Hf2Fe3Sn [P63/mmc, No. 194], neutral iron on the tin site, cell size N_atoms = 36 / DFT (r2SCAN) / average nearest-neighbor outward relaxation at the defect site -0.105 Å / displacement d_max of the most displaced host atom 0.105 Å
Hf2RuAl3 [P63/mmc, No. 194] / hybrid DFT (HSE06) (remark: doubtful: it includes the strain energy of another functional's geometry) / formation enthalpy -0.69 eV per atom
MgLaCu [P-62m], (10-10) surface, 19.8 Å film / DFT (r2SCAN) / work function φ 2.83 eV
Na2NbVS4 [P-6m2, No. 187] / hybrid DFT (HSE06) / calculated max. energy gap near E_F 0.408 eV / calculated gap between the highest occupied and lowest unoccupied levels 0.408 eV
ordered Cd0.5Hg0.5S [P3m1, No. 156] / hybrid DFT (HSE06) / calculated bandgap 1.14 eV
Sr2MnO3F(100) [P4/nmm, No. 129], slab thickness = 7.6 Å / MACE-MPA-0 (machine-learned potential) (remark: not the ground state) / γ_surf 0.62 J/m²
NbFeB4 [P6/mmm, No. 191], neutral niobium vacancy, pure-element reservoirs, 24-atom supercell / DFT-PBEsol / defect formation enthalpy ΔH_f 3.81 eV
Au5Cu6Zn [Immm, No. 71] / DFT (r2SCAN) / density of states within about 0.4 eV of the Fermi energy 0.281 states/eV per atom
Ta4VMo [P4/mmm, No. 123] / mBEEF / calculated bandgap 0.00 eV
PtNi2(001) [I41/amd, No. 141], slab thickness = 22.0 Å / hybrid DFT (HSE06) (remark: doubtful: it includes the strain energy of another functional's geometry) / γ_surf 1.11 J/m²
LaCo2P2 [P4/nmm], (100) surface, 4.0 Å film / DFT-PBEsol / net magnetic moment μ 0.11 μB/atom
HfMn3Pt12 [P4/mmm, No. 123], neutral platinum vacancy (site 2 of 5), cell size N_atoms = 32 / DFT-PBEsol / density of states within about 0.4 eV of the Fermi energy 0.764 states/eV per atom / spin polarization P close to the Fermi level 29.53 % / maximum site-projected spin moment 3.855 Bohr magnetons
TlInF3(110) [C2/m, No. 12], slab thickness = 12.5 Å / vdW-DF-cx (remark: doubtful: it includes the strain energy of another functional's geometry) / γ_surf 0.34 J/m²
Lu3HfN4 [Cmmm, No. 65] / DFT (r2SCAN) / a 6.624 Å / unit cell dimension b 9.338 Å / c-axis length 3.301 Å / D_calc 12.35 g/cc / average nearest-neighbour interatomic distance 2.304 Å / mean interatomic distance between lutetium and its 6 nearest neighbouring atoms 2.358 Å
TaPt9Cu2 [P4/mmm, No. 123], neutral copper vacancy, cell size N_atoms = 24 / DFT-PBEsol / density of states within about 0.4 eV of the Fermi energy 0.872 states/eV per atom
RuCo2Ni2(100) [C2/m, No. 12], slab thickness = 10.8 Å / hybrid DFT (HSE06) (remark: doubtful) / work function φ 4.35 eV
CdHg2S2Se [C2, No. 5], substitutional bromine impurity at the selenium site, on 1 of 4 sublattice sites / r²SCAN+D3(BJ) / ΔE_sub 0.51 eV
Sn4GeTe5 [I4], (100) surface, 19.7 Å film / DFT (r2SCAN) / electron affinity 3.72 eV
ordered Mo0.75W0.25Pt [Fmm2, No. 42] / EAM (force field) / frequency of the highest optical mode at Γ in the computed cell 191.7 1/cm / mixing energy relative to MoPt and WPt in the Pmma structure -2.137 meV/atom
ScIn2AlN4 [R3m], Pb substituting for Al, 1 in 4 / optB88-vdW / calculated max. energy gap near E_F 0.533 eV / calculated gap between the highest occupied and lowest unoccupied levels 0.000 eV
Pd2Te2SeS [P21, No. 4] / hybrid DFT (HSE06) / calculated bandgap 0.00 eV
MgCd3Zn2Se6 [Cm, No. 8], substitutional arsenic impurity at the selenium site (site 4 of 6), on 1 of 18 sublattice sites / DFT (LDA) (remark: doubtful: it includes the strain energy of another functional's geometry) / ΔE_sub 2.19 eV
LaLuO3(10-11) [R-3, No. 148], slab thickness = 9.6 Å / DFT (r2SCAN) / ionization energy 3.98 eV
CaCoCuGe2 [I-4m2, No. 119], neutral germanium on the cobalt site, cell size N_atoms = 25 / BEEF-vdW (remark: doubtful) / net magnetic moment of the simulation cell (spin only) 2.303 Bohr magnetons
RhPd3(100) [I4/mmm, No. 139], slab thickness = 3.9 Å / DFT-PBEsol / maximum site-projected spin moment 0.000 Bohr magnetons
PtAu4 [I4/m, No. 87], neutral interstitial platinum, cell size N_atoms = 30 / DFT (LDA) / density of states within about 0.4 eV of the Fermi energy 0.421 states/eV per atom
AuAlS2 [P42/m] / MACE-MPA-0 (machine-learned potential) / formation enthalpy -0.69 eV per atom
triclinic CuWO4(110), slab thickness = 10.3 Å / hybrid DFT (HSE06) (remark: not the ground state; doubtful: two programs disagree under PBEsol) / net magnetic moment μ 0.17 μB/atom
NaAgTa2N4 [I-4] / PET-OMAD-S (machine-learned potential) / compression modulus 98 GPa
ordered CdS0.5Te0.5(010) [Pmc21, No. 26], slab thickness = 7.5 Å / Stillinger-Weber (force field) / γ_surf 0.56 J/m²
Au6Mg5Cu3 [Amm2, No. 38] / PET-MAD-S 1.6 (machine-learned potential) / frequency of the highest optical mode at Γ in the computed cell 345.0 1/cm
NiBiO4(110) [I41md, No. 109], slab thickness = 9.5 Å / hybrid DFT (HSE06) / electron affinity 6.49 eV